1. Mg3 Rh3 Sb1 [R3̄m]: DFT-r2SCAN electrons per atom (filled shells, Rh 4d) 8.8, band centre from the Fermi level (filled shells, Rh 4d) -2.72 eV, electrons per atom (filled shells, Sb 5s) 1.6, band centre from the Fermi level (filled shells, Sb 5s) -10.90 eV, electrons per atom (filled shells, Sb 5p) 3.7, band centre from the Fermi level (filled shells, Sb 5p) -4.61 eV
2. C₂₆H₃₂N₆NiO₈ [P1̄]: r2SCAN+rVV10 magnetisation 0.037 T
3. B1 Cu3 Se4 [I4̄2m]: DFT-r2SCAN mean Bader charge (Cu) 0.47 e, mean Bader charge (B) 0.80 e, mean Bader charge (Se) -0.55 e
4. Cs1 P1 S2 Se1 [Immm]: r2SCAN+rVV10 band centre from the valence band top (filled shells, S 3p) -1.76 eV